Rh (space group Fm-3m, cubic), adsorbed atomic H on the (111) surface, vicinal (332) face without reconstruction, 12.3 Å terraces separated by close-packed B ledges (triangular microfacets), one hydrogen atom per 8.0 Å of ledge, H occupying an hcp hollow at the ledge and bonding to 1 ledge and 2 terrace Rh
functional: PBEsol
remark: converged only to about 0.04 eV
WF shift vs. the pristine surface: 0.03 eV

TiN (space group Fm-3m, cubic), adsorbed atomic C on the (100) surface, unreconstructed vicinal (501) surface, steps along [010], terrace width 10.5 Å, one C per 8.4 Å of step length, C at a mid-terrace site coordinated to 1 terrace N
functional: PBEsol
remark: converged only to about 0.04 eV
work-function change relative to the clean surface, lower of 2 distinct values: 0.51 eV
ΔΦ vs. clean surface, maximum of 2 distinct values: 0.60 eV

W (space group Im-3m, cubic), solute Al on the (110) surface, Al embedded in the topmost layer at the base of the step, replacing one W, Al–Al spacing 8.2 Å along the step, steps running along [1-11] between 11.6 Å terraces on non-reconstructed vicinal (5 4 -1)
functional: PBEsol
remark: converged only to about 0.04 eV
WF shift vs. the pristine surface: 0.01 eV